hydroxyl-covered α-Al$_2$O$_3$(0001) surface bearing 15.3 bridging OH groups nm⁻², reaction O-AlMe(OiPr)* + OH → O-Al(OH)(OiPr)* + Me (ligand's substitution by a radical; following O-H* + AlMe2(OiPr) → O-AlMe(OiPr)* + CH4; the grafted Al is bonded to one O and one OH of the surface), slab model with a 1.37 nm² lateral cell by ωB97M-V//r²SCAN+rVV10 (remark: not checked against measurements; no saddle was found) → overall barrier (largest rise from any state to a later one, desorption included) 0.28 eV
GaN(0001), with three F for every four top Ga atoms, ligand transfer F* + SiHCl(CH3)2 → Cl* + SiHF(CH3)2, which hands Cl to a top Ga atom (originally bonded to 3 N and 3 F), 1.40 nm² cell by ωB97M-V//r²SCAN+rVV10 (remark: r2SCAN+rVV10 missed its lab check on barriers; a barrierless path may exist; a higher saddle may lie on the way; a more strongly bound state lies off this path; other bonds change too; the polar slab has an unscreened field) → overall barrier (largest rise from any state to a later one, desorption included) 1.29 eV
α-cristobalite SiO$_2$(101) slab with 4.9 single Si–OH groups per square nanometer of surface, reaction O-H* + Nb(NtBu)(NEt2)3 → O-Nb(NtBu)(NEt2)2* + HNEt2 (first ligand exchange), simulation box cross-sectional area: 1.63 nm2 by HSE06-D3(BJ)//r²SCAN+rVV10 (remark: r2SCAN+rVV10 missed its lab check on barriers; no saddle was found; the barrier from the intact adsorbed state is unknown) → overall barrier (largest rise from any state to a later one, desorption included) 0.29 eV